DFT results

HSEsol run on K2PdICl4 (#14) finished: formation energy per atom = -1.30 eV/atom
r²SCAN+rVV10 run on rubidium lithium bromide (RbLi2Br3) (#9) finished: ρ = 3.23 g/cm^3, E_hull (compound itself excluded from the hull) = 54 meV atom⁻¹, cohesion energy = 3.19 eV/atom
PBE run on calcium gold fluoride (CaAuF7) (#2) finished: ρ = 4.74 g/cm^3, E_hull (compound itself excluded from the hull) = -6 meV atom⁻¹, cohesion energy = 3.36 eV/atom
r2SCAN run on cobalt carbide (Co4C) (#221) finished: largest atomic magnetic moment = 2.22 μ_B, magnetic polarization J = 1.56 T, ferromagnetic stabilization energy relative to the lowest competing magnetic order = 27.7 meV per magnetic atom